{"formula": "La6FeSn2S14", "sg": "P3", "xc": "DFT (r2SCAN)", "mean Bader charge (La) [e]": 1.95, "mean Bader charge (Fe) [e]": 1.09, "mean Bader charge (Sn) [e]": 1.60, "mean Bader charge (S) [e]": -1.14}
{"formula": "Ga8Fe4Sc", "sg": "#139", "xc": "DFT (r2SCAN)", "mean Bader charge (Sc) [e]": 1.52, "mean Bader charge (Fe) [e]": -0.13, "mean Bader charge (Ga) [e]": -0.13}